DFT results

When gaseous ZnEtI (name: ethyliodozinc) is calculated with ωB97M-V//ωB97X-D3(BJ), the change in the cation's energy on relaxing from the neutral's geometry is -0.39 eV.
When the Si(Ga)-Va(Ga) associate in β-Ga₂O₃ (charge -1, spin 1/2, on the Ga site with 4 O at a mean 1.84 Å and the Ga site with 4 O at a mean 1.84 Å, about Cs symmetry, nucleus: O with 3 Ga at 2.01 to 2.07 Å, with the most spin) is calculated with DFT-HSE06 (remark: this charge is never the stable one), the net p spin on the atom (in its PAW sphere) is 0.693 electrons.
When the gas-phase protolysis Ir(EtCp)(chd) + HCl → Ir(chd)Cl + EtCpH (EtCpH: 1-ethylcyclopentadiene, chd: 1,3-cyclohexadiene) is calculated with PBE0-D3(BJ)//ωB97X-D3(BJ) (remark: the same calculation in ωB97M-V missed its lab check on activation energies; the saddle lies below the separated products), the activation enthalpy at 298 K (from separated reactants, singlet path) is 101.8 kJ/mol.
We ran DFT-r2SCAN on an ordered alloy with Ti on 1 of 16 Si sites in Si in Fd-3m (neutral Si15Ti cell of symmetry F-43m, in shear on (111) along [11-2], other stresses relaxed) (remark: the structure may change to another form before the highest stress) and found that its distance between the Si-Si neighbours that the load stretches most (at 21% shear strain) is 2.436 Å, its distance between the Si-Si neighbours that the load stretches most (at 21.4% shear strain) is 2.447 Å, its distance between the Si-Si neighbours that the load stretches most (at 21.8% shear strain) is 2.450 Å, its distance between the Si-Si neighbours that the load stretches most (at 22.5% shear strain) is 2.452 Å, its distance between the Si-Si neighbours that the load stretches most (at 23.5% shear strain) is 2.462 Å and its distance between the Si-Si neighbours that the load stretches most (at 24.5% shear strain) is 2.472 Å.
We ran RPBE//r2SCAN+rVV10 on the reaction Si2H6(g) → Si2H5* + H* (dissociative adsorption) at the two atoms of one dimer (bare Si and bare Si) on clean Si(001)-2×1, with one C atom in the nearest like top site that isn't bonded to the site (2.36 nm² cell) (remark: not checked against measurements) and found that its adsorption energy before reaction (negative if bound) is 0.12 eV and its reaction energy (from the separated reactants to the product) is -1.67 eV.
When an In atom (neighbours O at 2.05, 2.12, 2.18, 2.21, 2.30 and 2.55 Å; nearest metal Ga at 3.15 Å; 5.31 Å from the defect) at an O vacancy holding one H (charge 0; as H on metal; the missing O was bonded to 1 In and 3 Ga; nearest metals Ga at 2.1 Å, In at 2.1 Å, Ga at 2.3 Å, Ga at 2.4 Å and Ga at 3.3 Å) in amorphous ternary oxide containing indium and gallium in a mole ratio of 1 to 2 is calculated with LAK on r2SCAN geometries (remark: a learned potential made the glass; this form is never the stable one in HSE06), the net s spin on the atom (in its PAW sphere) is 0.001 electrons, the net p spin on the atom (in its PAW sphere) is 0.001 electrons and the net d spin on the atom (in its PAW sphere) is 0.000 electrons.
When tetragonal WSi₂ in I4/mmm (C11b-type, stress-relaxed [100] tensile test, constant hydrostatic P = 8 GPa, stress and strain referenced to the unstretched crystal at P) is calculated with DFT-r2SCAN, the distance between the Si-Si neighbours that the load stretches most (at 0% tensile strain) is 2.596 Å, the distance between the Si-Si neighbours that the load stretches most (at 1% tensile strain) is 2.603 Å, the distance between the Si-Si neighbours that the load stretches most (at 2.5% tensile strain) is 2.614 Å, the distance between the Si-Si neighbours that the load stretches most (at 5% tensile strain) is 2.632 Å, the distance between the Si-Si neighbours that the load stretches most (at 7.5% tensile strain) is 2.652 Å and the distance between the Si-Si neighbours that the load stretches most (at 10% tensile strain) is 2.673 Å.
We ran rev-vdW-DF2 on the reaction Ru(CH2CHCHCH2)(PhEt)* → Ru(CH2CHCHCH2)* + PhEt* on Ru(0001) (PhEt: ethylbenzene) (remark: this method puts whole depositions too far uphill) and found that its reaction energy (each species adsorbed separately) is -1.02 eV.